clean Si(001)-(2×1) surface, reaction BH3(g) → BH2* + H* (dissociative adsorption) at neighbouring atoms of two dimers in one row (bare Si and bare Si), 2.36 nm² surface cell | HSE06-D3(BJ)//r²SCAN+rVV10 (remark: not checked against measurements) | E$_{ads}$ before reaction (negative = bound): -2.14 eV | reaction energy for the lowest-energy site found, from separated reactants to product: -2.43 eV
Si$_{0.5}$Ge$_{0.5}$(100)(2×1) with one H per dimer atom, etch step Cl2(g) → Cl (on a further Ge) + Cl (on a further Si), with the surface's Si-Ge parted (the first reaction of Cl2 near the Si-Ge dimer bond of (*Ge)2(*GeH)SiH), Ge site with initial d(Ge–H) = 1.54 Å and d(Ge–Si) = 2.40, 2.41, 2.44 Å, 1.22 nm² supercell | RPBE//r²SCAN+rVV10 (remark: not checked against measurements; one random arrangement of the alloy) | E$_{ads}$ before reaction (negative = bound): 0.10 eV | ΔE$_{rxn}$ (separated reactants → product): -2.41 eV
α-cristobalite SiO2(101) with 4.9 single silanols per nm², reaction O-Hf(OEt)3* + H2O → O-Hf(OH)(OEt)2* + EtOH (co-reactant's ligand exchange; following O-H* + Hf(OEt)4 → O-Hf(OEt)3* + EtOH; the grafted Hf is bonded to one O and one OH of the surface), 1.63 nm² cell | HSE06-D3(BJ)//r²SCAN+rVV10 (remark: not checked against measurements) | E$_{ads}$ before reaction (negative = bound): -0.79 eV | E(separated products) − E(separated reactants): 0.41 eV | E(separated products, best site found) − E(separated reactants): 0.11 eV | energy of reaction from isolated reactants to adsorbed products, before any product desorbs: -0.65 eV | product desorption energy: 1.07 eV
β-Si$_3$N$_4$(0001) with F and NH coverages of 6.0 and 6.0 nm⁻², etch step (*N)2(*NH)SiF + CHF3(g) → (*N)2SiF2···*NH(CHF2) (CHF3 adding across the Si-N back bond (to *NH)), 1.50 nm² surface cell | HSE06-D3(BJ)//r²SCAN+rVV10 (remark: not checked against measurements) | adsorption energy E$_{ads}$ before reaction (negative = exothermic): -0.22 eV | ΔE (separated reactants → product): 3.10 eV | energy of reaction from isolated reactants to product at the most favorable site sampled: 1.94 eV